Relaxed structures from a DFT study of Be on Ga's site at the perfect basal screw dislocation in GaN (P63mc)

They can include metastable forms and reference structures, such as a clean host or a free molecule. Learned potentials proposed many of the starting structures, and made any amorphous part.

The defect in the dipole's cell (BeGa287N288, net moment 1 μB), relaxed in r2SCAN:
576
Lattice="16.6421 -15.5336 1.5917 16.5744 15.5336 -1.592 0 0 12.7345" pbc="T T T"
N 23.27 7.431 -0.703
Ga 10.37 8.066 -0.613
N 12.212 7.442 -0.47
Ga 21.434 8.088 -0.529
N 21.437 10.042 -0.501
Ga 12.22 10.657 -0.472
N 21.43 4.876 -0.429
Ga 12.22 5.493 -0.418
N 17.737 7.46 -0.416
Ga 15.897 8.091 -0.401
N 15.9 10.041 -0.397
Ga 17.739 10.682 -0.397
Ga 21.402 2.93 -0.289
N 15.903 4.864 -0.322
Ga 17.738 5.51 -0.338
N 17.736 12.632 -0.319
Ga 15.897 13.267 -0.288
N 12.203 2.26 -0.192
N 17.726 2.276 -0.163
Ga 15.893 2.914 -0.161
N 15.942 -0.316 0.117
Ga 17.776 0.33 0.076
N 21.447 -0.321 0.158
Ga 12.241 0.315 0.171
N 3.858 2.276 0.212
Ga 29.737 2.912 0.2
N 17.778 -2.897 0.308
Ga 15.937 -2.266 0.286
Ga 23.2 0.4 0.258
N 12.246 -2.921 0.382
Ga 21.474 -2.274 0.412
N 10.43 -0.326 0.371
N 26.031 2.241 0.38
Ga 10.413 -2.27 0.526
N 10.402 -5.505 0.646
Ga 7.607 2.902 0.564
N 7.61 4.852 0.617
Ga 26.051 5.486 0.623
Ga 23.307 -4.88 0.686
N 23.294 -2.933 0.691
Ga 6.7 -4.849 0.931
Ga 24.201 8.08 0.868
N 27.026 -5.522 0.969
N 6.69 -2.894 0.96
Ga 24.236 2.895 0.989
N 24.22 4.84 0.953
Ga 9.442 5.482 0.97
N 9.432 7.432 0.963
Ga 27.045 -2.296 1.106
N 20.5 7.461 1.077
Ga 13.136 8.081 1.131
N 13.143 10.028 1.126
Ga 20.505 10.679 1.108
N 28.876 -2.931 1.228
Ga 4.854 -2.27 1.173
N 9.391 2.246 1.24
N 13.145 4.856 1.197
Ga 20.5 5.513 1.165
N 14.976 7.451 1.191
Ga 18.661 8.096 1.169
N 18.664 10.046 1.185
Ga 14.979 10.673 1.199
N 27.116 -0.353 1.333
Ga 6.643 0.35 1.319
N 20.474 2.274 1.346
N 18.663 4.873 1.257
Ga 14.98 5.501 1.257
N 14.983 12.622 1.291
Ga 18.658 13.269 1.282
N 4.837 -0.319 1.393
N 14.968 2.269 1.444
Ga 13.134 2.908 1.39
Ga 18.646 2.923 1.407
N 32.537 -0.316 1.468
Ga 1.149 0.33 1.487
Ga 28.901 0.317 1.464
N 14.998 -13.261 1.73
N 18.689 -0.314 1.705
Ga 15.005 0.32 1.692
Ga 20.507 0.339 1.707
Ga 18.677 -12.61 1.756
N 13.18 -0.324 1.776
N 28.827 2.263 1.795
Ga 4.792 2.928 1.844
N 18.695 -10.659 1.914
Ga 15.01 -10.03 1.921
N 15.012 -2.908 1.895
Ga 13.173 -2.274 1.945
Ga 18.695 -2.265 1.896
N 13.174 -10.674 1.985
Ga 20.532 -10.02 2.003
N 15.007 -8.079 1.991
Ga 18.693 -7.435 2.009
N 18.698 -5.485 1.996
Ga 15.01 -4.858 1.987
N 20.533 -2.898 2.005
Ga 9.445 0.317 1.954
N 6.588 2.242 2.029
Ga 27 2.907 1.965
N 20.532 -8.071 2.099
Ga 13.166 -7.448 2.056
N 13.172 -5.5 2.069
Ga 20.538 -4.852 2.072
N 24.34 -0.339 2.086
N 9.464 -8.095 2.229
N 9.463 -2.909 2.16
N 26.996 4.851 2.178
Ga 6.661 5.489 2.2
Ga 24.238 -7.46 2.315
N 24.248 -5.508 2.295
Ga 9.472 -4.86 2.251
Ga 24.262 -2.274 2.276
N 7.634 -5.497 2.499
Ga 26.087 -4.875 2.542
Ga 7.641 -2.257 2.542
N 23.269 7.441 2.481
N 26.083 -2.927 2.647
N 10.386 4.847 2.601
Ga 23.271 5.487 2.556
Ga 10.366 8.076 2.569
N 23.202 2.237 2.704
N 12.207 7.445 2.714
Ga 21.432 8.092 2.654
N 21.436 10.044 2.682
Ga 12.212 10.663 2.711
N 3.922 -2.901 2.765
Ga 29.79 -2.277 2.848
N 7.688 -0.314 2.756
Ga 10.376 2.904 2.831
N 21.428 4.876 2.754
Ga 12.218 5.495 2.765
Ga 17.737 5.51 2.843
N 17.737 7.459 2.767
Ga 15.897 8.091 2.783
N 15.901 10.041 2.789
Ga 17.739 10.681 2.787
Ga 26.075 0.306 2.888
Ga 21.403 2.927 2.9
N 15.902 4.865 2.861
N 17.736 12.632 2.866
Ga 15.898 13.266 2.9
N 29.812 -0.329 3.036
Ga 3.9 0.341 3.035
N 12.202 2.259 2.991
N 17.721 2.276 3.019
Ga 15.889 2.915 3.021
N 2.076 -0.314 3.055
Ga 31.626 0.324 3.089
N 17.756 -13.257 3.327
Ga 15.924 -12.616 3.337
N 15.928 -0.318 3.304
Ga 17.754 0.33 3.269
N 21.446 -0.319 3.355
Ga 12.241 0.314 3.353
N 3.859 2.277 3.396
Ga 29.751 2.915 3.394
N 15.935 -10.666 3.501
Ga 17.771 -10.023 3.512
N 17.77 -2.901 3.497
Ga 15.93 -2.268 3.472
Ga 23.245 0.357 3.452
N 26.008 2.244 3.546
N 21.46 -10.655 3.597
Ga 12.253 -10.034 3.604
N 17.771 -8.073 3.594
Ga 15.93 -7.441 3.583
N 15.934 -5.491 3.582
Ga 17.772 -4.852 3.578
N 12.248 -2.919 3.565
Ga 21.465 -2.272 3.6
N 10.43 -0.326 3.554
N 12.24 -8.084 3.657
Ga 21.464 -7.44 3.706
N 21.469 -5.487 3.683
Ga 12.245 -4.866 3.666
Ga 10.414 -2.27 3.709
Ga 7.608 2.904 3.749
Ga 10.399 -7.451 3.806
N 10.404 -5.5 3.83
N 23.297 -2.899 3.847
N 7.61 4.853 3.801
Ga 26.051 5.492 3.807
N 23.3 -8.091 3.885
Ga 23.309 -4.853 3.859
N 27.015 -5.508 4.147
Ga 6.701 -4.849 4.113
N 6.691 -2.894 4.144
N 24.218 4.854 4.139
N 9.429 7.442 4.146
Ga 24.201 8.086 4.053
Ga 24.218 2.906 4.176
Ga 9.441 5.489 4.153
Ga 27.027 -2.276 4.28
Ga 20.496 5.516 4.346
N 20.499 7.464 4.259
Ga 13.132 8.086 4.314
N 13.136 10.034 4.309
Ga 20.505 10.681 4.291
N 28.858 -2.923 4.408
Ga 4.855 -2.27 4.357
N 9.391 2.245 4.424
N 13.143 4.858 4.38
N 18.659 4.876 4.44
Ga 14.977 5.503 4.44
N 14.973 7.453 4.374
Ga 18.659 8.098 4.352
N 18.664 10.047 4.369
Ga 14.973 10.676 4.382
N 27.051 -0.332 4.461
Ga 6.644 0.351 4.503
N 20.461 2.279 4.526
N 14.971 12.626 4.474
Ga 18.659 13.269 4.465
N 4.838 -0.319 4.577
Ga 28.858 0.317 4.63
N 14.963 2.27 4.627
Ga 13.131 2.91 4.573
Ga 18.638 2.926 4.589
N 32.542 -0.318 4.665
Ga 1.151 0.331 4.677
N 15.009 -13.261 4.919
Ga 18.678 -12.609 4.941
N 18.678 -0.313 4.888
Ga 14.997 0.321 4.878
Ga 20.497 0.345 4.89
N 13.174 -0.325 4.961
N 28.813 2.264 4.972
Ga 4.793 2.929 5.028
N 18.695 -10.658 5.099
Ga 15.015 -10.029 5.108
N 15.01 -2.909 5.081
Ga 13.171 -2.273 5.131
Ga 18.691 -2.263 5.082
Ga 9.446 0.317 5.138
Ga 26.983 2.906 5.137
N 13.18 -10.672 5.174
Ga 20.533 -10.016 5.187
N 15.009 -8.079 5.176
Ga 13.168 -7.447 5.243
Ga 18.694 -7.435 5.193
N 18.698 -5.485 5.18
Ga 15.01 -4.858 5.172
N 20.529 -2.896 5.192
N 24.308 -0.319 5.213
N 6.588 2.243 5.212
N 20.534 -8.067 5.285
N 13.172 -5.499 5.254
Ga 20.539 -4.849 5.259
N 9.464 -2.907 5.343
N 9.464 -8.09 5.412
Ga 9.473 -4.857 5.435
Ga 24.25 -2.26 5.448
N 26.993 4.851 5.359
Ga 6.661 5.493 5.382
Ga 24.234 -7.445 5.499
N 24.241 -5.489 5.476
N 7.634 -5.493 5.683
Ga 26.08 -4.859 5.723
Ga 7.641 -2.257 5.725
Ga 23.266 5.495 5.74
N 23.266 7.448 5.664
N 26.071 -2.91 5.825
N 10.385 4.849 5.783
Ga 10.362 8.086 5.752
Ga 21.429 8.095 5.837
N 3.922 -2.9 5.949
N 7.688 -0.313 5.939
N 23.187 2.254 5.87
N 21.422 4.885 5.935
Ga 12.216 5.499 5.949
N 12.203 7.45 5.897
N 17.735 7.463 5.95
N 21.435 10.047 5.866
Ga 12.205 10.671 5.894
Ga 29.774 -2.272 6.029
Ga 26.05 0.32 6.045
Ga 10.375 2.905 6.014
N 15.898 4.867 6.044
Ga 17.732 5.514 6.026
Ga 15.895 8.094 5.966
N 15.899 10.043 5.97
Ga 17.737 10.683 5.97
N 17.733 12.633 6.048
Ga 21.388 2.936 6.077
Ga 15.894 13.268 6.08
N 2.079 -0.314 6.241
N 29.775 -0.323 6.212
Ga 3.902 0.341 6.22
N 12.202 2.26 6.176
N 17.711 2.278 6.2
Ga 15.882 2.917 6.204
Ga 31.602 0.323 6.271
N 17.759 -13.256 6.513
Ga 15.927 -12.616 6.526
N 15.922 -0.318 6.487
N 21.43 -0.308 6.526
Ga 12.24 0.315 6.539
Ga 17.745 0.332 6.453
Ga 23.227 0.374 6.589
N 3.86 2.277 6.58
Ga 29.738 2.91 6.576
N 15.937 -10.666 6.688
Ga 17.773 -10.021 6.698
N 17.771 -2.9 6.684
Ga 15.93 -2.267 6.658
N 10.43 -0.326 6.739
N 25.986 2.251 6.717
N 21.461 -10.654 6.78
Ga 12.251 -10.035 6.788
N 12.239 -8.084 6.841
N 17.772 -8.07 6.78
Ga 15.931 -7.44 6.768
N 15.935 -5.49 6.767
Ga 17.774 -4.85 6.764
N 12.247 -2.919 6.75
Ga 21.462 -2.258 6.783
Ga 21.465 -7.43 6.892
N 21.471 -5.476 6.871
Ga 12.244 -4.866 6.851
Ga 10.414 -2.27 6.894
Ga 7.607 2.904 6.932
Ga 10.398 -7.451 6.991
N 10.404 -5.499 7.015
Ga 23.311 -4.829 7.045
N 23.299 -2.87 7.037
N 7.61 4.853 6.983
Ga 26.046 5.488 6.988
N 23.3 -8.086 7.067
Ga 24.199 8.084 7.238
N 27.007 -5.495 7.33
Ga 6.701 -4.848 7.298
N 6.691 -2.893 7.327
N 24.212 4.86 7.318
Ga 9.44 5.488 7.334
N 9.427 7.44 7.325
Ga 24.189 2.914 7.354
N 20.496 7.468 7.442
Ga 4.855 -2.27 7.541
Ga 27.005 -2.263 7.464
Ga 20.49 5.521 7.528
Ga 13.133 8.088 7.495
Ga 18.657 8.1 7.535
N 13.138 10.037 7.487
Ga 20.504 10.681 7.475
N 28.842 -2.915 7.592
N 26.994 -0.32 7.644
N 9.391 2.246 7.608
N 13.144 4.858 7.562
N 18.653 4.881 7.622
Ga 14.978 5.504 7.624
N 14.973 7.455 7.557
N 18.663 10.049 7.552
Ga 14.974 10.677 7.564
Ga 18.658 13.269 7.648
Ga 6.645 0.351 7.686
N 20.441 2.289 7.698
N 14.972 12.627 7.655
N 4.839 -0.319 7.761
N 32.534 -0.316 7.84
Ga 28.817 0.314 7.813
N 14.965 2.271 7.814
Ga 13.132 2.911 7.758
Ga 18.626 2.932 7.769
Ga 1.146 0.331 7.857
N 14.998 -13.261 8.102
Ga 18.679 -12.608 8.126
N 13.176 -0.324 8.147
N 18.669 -0.312 8.067
Ga 14.999 0.322 8.065
Ga 20.479 0.354 8.065
N 28.796 2.262 8.155
Ga 4.793 2.929 8.211
N 18.697 -10.657 8.284
Ga 15.011 -10.03 8.292
N 15.01 -2.908 8.267
Ga 13.171 -2.273 8.315
Ga 18.697 -2.26 8.268
Ga 9.446 0.317 8.322
Ga 26.964 2.896 8.313
N 13.176 -10.675 8.358
Ga 20.534 -10.015 8.37
N 15.007 -8.079 8.36
Ga 13.165 -7.449 8.427
Ga 18.697 -7.429 8.378
N 13.172 -5.5 8.438
N 18.704 -5.478 8.365
Ga 15.009 -4.858 8.357
Ga 20.545 -4.831 8.447
N 20.543 -2.876 8.388
N 6.589 2.243 8.396
N 20.535 -8.066 8.467
N 9.463 -2.908 8.528
N 24.195 -0.25 8.492
N 26.984 4.841 8.542
N 9.462 -8.092 8.595
Ga 9.472 -4.859 8.62
Ga 6.661 5.491 8.565
Ga 24.234 -7.442 8.68
N 24.24 -5.485 8.656
Ga 24.223 -2.183 8.658
N 23.265 7.442 8.85
N 7.633 -5.494 8.867
Ga 26.072 -4.841 8.906
Ga 7.641 -2.257 8.909
Ga 23.262 5.487 8.925
Ga 10.367 8.076 8.927
N 26.051 -2.887 9.015
N 23.142 2.213 8.991
N 10.386 4.849 8.965
Ga 21.429 8.092 9.022
N 21.435 10.045 9.05
N 3.921 -2.9 9.132
N 7.689 -0.313 9.123
N 21.415 4.891 9.116
Ga 12.218 5.496 9.132
N 12.208 7.446 9.079
N 17.736 7.463 9.135
Ga 15.896 8.094 9.149
Ga 12.211 10.67 9.074
Ga 29.774 -2.271 9.206
Ga 25.956 0.332 9.239
Be 22.975 0.535 9.223
Ga 10.376 2.905 9.197
Ga 21.38 2.945 9.245
N 15.9 4.867 9.228
Ga 17.735 5.514 9.212
N 15.899 10.043 9.153
Ga 17.738 10.683 9.154
N 17.734 12.633 9.231
Ga 15.895 13.268 9.261
N 2.077 -0.314 9.421
N 29.773 -0.322 9.379
Ga 3.901 0.341 9.402
Ga 31.6 0.324 9.446
N 12.202 2.26 9.36
N 17.72 2.28 9.39
Ga 15.888 2.917 9.391
Ga 17.758 0.334 9.642
N 17.755 -13.256 9.695
Ga 15.922 -12.617 9.707
N 15.931 -0.316 9.674
N 21.533 -0.231 9.651
Ga 12.241 0.315 9.724
Ga 15.933 -2.265 9.841
N 3.859 2.277 9.763
Ga 29.732 2.911 9.754
N 15.936 -10.667 9.87
Ga 17.772 -10.02 9.88
Ga 17.775 -4.846 9.947
N 12.246 -2.92 9.934
N 17.773 -2.896 9.868
N 10.431 -0.326 9.923
N 25.971 2.244 9.908
N 21.462 -10.655 9.963
Ga 12.242 -10.039 9.971
N 12.235 -8.088 10.025
N 17.772 -8.07 9.961
Ga 15.931 -7.44 9.951
N 15.936 -5.49 9.95
N 21.477 -5.48 10.05
Ga 12.243 -4.868 10.035
Ga 21.505 -2.184 9.958
Ga 21.467 -7.434 10.073
Ga 10.413 -2.27 10.078
Ga 7.608 2.903 10.115
N 23.301 -8.088 10.248
Ga 10.393 -7.457 10.176
N 10.402 -5.504 10.199
Ga 23.312 -4.836 10.226
N 23.318 -2.872 10.243
N 7.611 4.853 10.166
Ga 26.026 5.467 10.17
Ga 24.199 8.083 10.421
N 27.018 -5.509 10.497
Ga 6.7 -4.849 10.482
N 6.69 -2.894 10.511
Ga 24.159 2.817 10.492
N 24.195 4.8 10.494
Ga 9.442 5.487 10.518
N 9.433 7.44 10.51
Ga 27.018 -2.265 10.645
N 20.499 7.464 10.629
Ga 4.854 -2.27 10.724
N 13.145 4.856 10.746
Ga 20.496 5.516 10.717
N 14.975 7.453 10.741
Ga 13.134 8.083 10.678
Ga 18.66 8.098 10.72
N 13.139 10.032 10.67
N 18.663 10.048 10.736
Ga 14.976 10.676 10.748
Ga 20.505 10.679 10.659
N 28.854 -2.915 10.772
N 27.009 -0.315 10.812
N 9.391 2.246 10.791
N 18.659 4.878 10.808
Ga 14.98 5.502 10.808
N 14.977 12.626 10.839
Ga 18.658 13.269 10.831
N 4.837 -0.319 10.944
Ga 6.644 0.351 10.87
N 20.47 2.299 10.892
Ga 13.134 2.909 10.941
N 32.535 -0.316 11.017
Ga 1.147 0.33 11.037
Ga 28.837 0.319 10.98
N 14.967 2.27 10.998
Ga 18.643 2.928 10.958
N 18.723 -0.302 11.243
Ga 15.002 0.322 11.248
Ga 20.564 0.363 11.202
N 14.993 -13.261 11.282
Ga 18.677 -12.609 11.308
N 13.178 -0.324 11.33
N 28.795 2.264 11.336
N 15.01 -2.908 11.449
Ga 18.71 -2.252 11.442
Ga 4.793 2.928 11.394
N 13.173 -10.676 11.539
N 18.696 -10.659 11.466
Ga 15.009 -10.03 11.474
N 15.006 -8.08 11.542
N 18.706 -5.479 11.546
Ga 15.009 -4.858 11.539
N 20.552 -2.875 11.541
Ga 13.172 -2.274 11.498
Ga 9.445 0.317 11.506
Ga 26.96 2.903 11.494
Ga 20.533 -10.018 11.552
N 20.534 -8.07 11.647
Ga 13.165 -7.45 11.609
Ga 18.697 -7.431 11.559
N 13.172 -5.501 11.621
Ga 20.546 -4.833 11.616
N 6.588 2.243 11.579
N 9.463 -2.908 11.711
N 26.982 4.845 11.724
Ga 6.661 5.489 11.749
N 9.456 -8.106 11.779
N 24.249 -5.495 11.84
Ga 9.471 -4.859 11.803
Ga 24.236 -7.452 11.861
Ga 24.294 -2.38 11.87
N 7.633 -5.496 12.051
Ga 26.107 -4.898 12.093
Ga 7.64 -2.257 12.093
N 24.53 -0.5 12.084
N 10.386 4.847 12.15
Ga 23.275 5.472 12.098
N 26.124 -2.967 12.204
N 23.208 2.224 12.249
N 3.922 -2.901 12.316
N 7.688 -0.313 12.307
Ga 29.781 -2.273 12.39
Ga 10.376 2.904 12.38
Ga 26.195 0.316 12.526
N 2.077 -0.314 12.603
N 29.783 -0.321 12.558
Ga 3.901 0.341 12.585
Ga 31.61 0.323 12.626
N 17.754 -13.257 12.877
Ga 15.922 -12.616 12.887
N 15.935 -10.667 13.052
N 21.461 -10.655 13.146
Ga 17.771 -10.022 13.062
N 17.772 -8.071 13.143
Ga 15.931 -7.44 13.133
N 15.937 -5.49 13.132
Ga 17.776 -4.848 13.126
Ga 12.241 -10.038 13.151
N 12.235 -8.087 13.207
N 21.465 -5.491 13.23
Ga 12.242 -4.868 13.217
Ga 21.461 -7.443 13.254
N 23.301 -8.09 13.432
Ga 10.393 -7.458 13.354
